{"formula": "Cs2AgHgCl6", "sg": "#136", "xc": "r2SCAN+rVV10", "current spin polarization along the optimal direction [%]": 0.0, "max. AM spin splitting [eV]": 0.00, "average altermagnetic spin splitting [eV]": 0.000}
{"formula": "beta-Cr2P2O7", "xc": "r2SCAN+rVV10", "calculated VBM–CBM gap [eV]": 1.9}
{"formula": "MnRhO4", "sg": "Cmmm", "xc": "r2SCAN meta-GGA", "calculated density [g cm⁻³]": 6.26, "energy of cohesion [eV atom⁻¹]": 4.78, "electronic DOS g(E_F) [per eV per atom]": 0.335}
{"formula": "TmMg5Ir4", "sg": "#83", "xc": "r2SCAN meta-GGA", "average volume per atom [A^3/atom]": 16}
{"formula": "Ba2CrMoO6", "sg": "#225", "xc": "r2SCAN meta-GGA", "calculated density [g cm⁻³]": 6.75, "energy relative to competing phases [meV per atom]": 12, "energy of cohesion [eV atom⁻¹]": 5.76, "electronic DOS g(E_F) [per eV per atom]": 0.23}
{"formula": "CoI2", "sg": "#58", "xc": "r2SCAN+U+rVV10", "max. AM spin splitting [eV]": 0.34, "average altermagnetic spin splitting [eV]": 0.070, "energy by which the lowest altermagnetic ordering is favored over its best non-AM competitor [meV per magnetic atom]": 7.9}
{"formula": "TiCl2F", "sg": "#131", "xc": "r2SCAN+U", "calculated density [g cm⁻³]": 2.64, "energy relative to competing phases [meV per atom]": 31}
{"formula": "BaCaTiO4", "sg": "#11", "xc": "DFT (PBE)", "ΔE_f [eV atom⁻¹]": -3.0}